Simulation summary

At the HSE06 level, Mg2Ag6B in Fm-3m, No. 225 shows a K_0 of 85 GPa. According to mTASK, Ge3Pb5 in R3m, No. 160 has a calculated band gap of 0.00 eV. At the r2SCAN level, KNa2As in Pmmn, No. 59 shows an average volume per atom of 29.7 Å3/atom. According to r2SCAN, ordered Sr0.5Ca0.5AuP in Imm2, No. 44 has a mean nearest-neighbour (NN) distance of calcium for a coordination number of 12 of 3.215 Å. At the optB88-vdW level, Cd4Cu in I4/mmm, No. 139 shows a calculated band gap of 0.00 eV. At the SCAN0 level, HgSe in P3_221, No. 154 ([1-100] axis strained uniaxially by -0.75%) shows a calculated band gap of 2.91 eV. Experimentally, unstrained HgSe (F-43m) has a band gap of 0.0 eV (zero-gap material). At the PBEsol level, Mn3CdTe4 in P-43m, No. 215 (remark: not the ground state) shows an E_form of 0.01 eV per atom. According to r²SCAN+D4, BeCd4Se3Te2 in Imm2, No. 44 (remark: doubtful) has an average high-frequency dielectric constant of 6.883 and a directionally averaged long-wavelength refractive index of 2.624. According to PET-OMat-S (machine-learned potential), BaFe2O6 in P-31m, No. 162 (remark: not the ground state) has an average volume per atom of 14.2 Å3/atom. At the TM level, L21 MnCu2Sb shows an average volume per atom of 14.6 Å3/atom. According to PET-OMAD-S (machine-learned potential), ordered Sn0.5Ge0.5O2 in I-4m2, No. 119 (5 GPa) has a mean κ_lat (T = 300 K) of 11.13 W/(m·K), a lattice thermal conductivity κ_⊥ (normal to c) at room temperature of 11.76 W/(m·K), a κ_ph ∥ c at room temperature of 9.881 W/(m·K) and an average lattice thermal conductivity of the isotopically pure crystal at room temperature of 11.26 W/(m·K). At the r2SCAN level, ScSbO4 in Cmmm, No. 65 shows a direction-averaged hole mass m_h (harmonic mean) of 1.688 m_e, a VRH shear modulus G of 100.3 GPa, a Young's modulus (Voigt–Reuss–Hill average) of 256.7 GPa, a Hill-averaged Poisson ratio of 0.280 and a longitudinal sound velocity v_l (polycrystalline) of 7.825 km/s. According to PBE0, LiSb3O4Cl2 in Amm2, No. 38 (biaxial ε_∥ = +2%, (100) plane) has a calculated E_g (direct) of 4.138 eV, an E(ε) − E(0) of 5.062 meV atom⁻¹ and an average of the two in-plane principal stresses (tension taken as positive) of 2.311 GPa. According to N12, Ga3Bi3Te4Se2 in P-1 has an average volume per atom of 28.9 Å3/atom. According to r2SCAN, TiCo4Ga in F-43m, No. 216 (in the unit cell of LuCo4Ga) (remark: doubtful) has a density of states N(E) averaged over approximately E_F ± 0.2 eV of 1.031 states/eV per atom, a degree of spin polarisation around E_F of -53.46 % and a maximum local spin moment of 1.975 Bohr magnetons. At the revTPSS level, In4NAs2P in P3m1, No. 156 (remark: doubtful: it includes the strain energy of another functional's geometry) shows an E_form of 0.05 eV per atom. At the r²SCAN+D3(BJ)-ATM level, BaCF in C2/m, No. 12 (remark: without LO-TO splitting) shows an ω_max(Γ) of 1913 cm⁻¹. According to PBEsol, Mg4BeCdTe6 in Cm, No. 8 has an average volume per atom of 31.3 Å3/atom. According to HSE06+BSE, PNO2F6 in C2/m, No. 12 (2 GPa) has an E_b (lowest direct exciton) of 3.159 eV, a lowest dipole-allowed exciton energy of 3.858 eV and a n_BSE(589 nm) of 1.496. At the HSE06 level, ordered Al0.75In0.25P0.25As0.25Sb0.5 in Amm2, No. 38 shows an E_form of -0.37 eV per atom. According to HSE06, antifluorite Mg2Si ([001] axis strained uniaxially by +1.2%) has a calculated E_g (direct) of 2.455 eV, an E(ε) − E(0) of 1.118 meV atom⁻¹ and a uniaxial normal stress (compression negative) of 1.404 GPa. As measured, unstrained Mg2Si (Fm-3m) has a smallest direct gap of 2.17 eV. At the CHGNet 0.3.0+D3(BJ) (machine-learned potential) level, RbKZnSn in P2_1/m, No. 11 (biaxial ε_∥ = +1.2%, (001) plane) (remark: doubtful: it relaxed to a cell whose proportions differ from the given one's by over 8%; without LO-TO splitting) shows an ω_max(Γ) of 172 cm⁻¹. At the HSE06 level, FeGa in Cmcm, No. 63 (remark: not the ground state) shows a magnetic moment of 1.34 μB/atom. At the PBEsol level, MoTaNbAl9 in Fmm2 shows a density of states N(E) averaged over approximately E_F ± 0.4 eV of 0.331 states/eV per atom, a VRH shear modulus G of 99.62 GPa, a Young's modulus (Voigt–Reuss–Hill average) of 241.4 GPa, a Hill-averaged Poisson ratio of 0.212, a longitudinal sound velocity v_l (polycrystalline) of 7.022 km/s and a S-wave velocity of the polycrystalline material of 4.247 km/s. According to r2SCAN, Rb2NaRhI6 in P-3m1, No. 164 has an E_form of -1.24 eV per atom. At the r2SCAN level, LaMo2Sn2C in P4/mmm shows a frequency of the lowest Γ-point optical mode (negative values denote imaginary frequencies) of 38.07 cm⁻¹. At the PBEsol level, Ba3Lu2O6 in I4/mmm, No. 139 shows an E_form of -3.07 eV per atom. According to r²SCAN+D3(BJ), HfSi4C5 in P3m1, No. 156 has a static ε_r of 12.8. According to BEEF-vdW, LaOsGe3 in I4mm has an E_form of -0.48 eV per atom. According to MACE-MPA-0 (machine-learned potential), YCr2SiP in I4mm, No. 107 (remark: not the ground state; without LO-TO splitting) has an ω_max(Γ) of 318 cm⁻¹. According to r2SCAN, CsNa2As in R-3m, No. 166 has an average volume per atom of 34.3 Å3/atom. At the MS-PBEl level, SnTiSi2O7 in C2, No. 5 shows a direction-averaged hole mass m_h (harmonic mean) of 2.010 m_e.